DFT results

Q: What does r²SCAN+rVV10 give for ordered Ta1.5Nb0.5Se [P4mm]?
A: The single-layer strain on separation from the parent crystal is 0.0 %, the centre-to-centre layer separation in the crystal is 9.94 angstrom and the min. interlayer contact length is 3.64 angstrom.

Q: What does r²SCAN+rVV10 give for sodium tin nitride (NaSnN) [P63mc]?
A: The single-layer strain on separation from the parent crystal is 1.9 %, the centre-to-centre layer separation in the crystal is 5.40 angstrom and the min. interlayer contact length is 3.36 angstrom.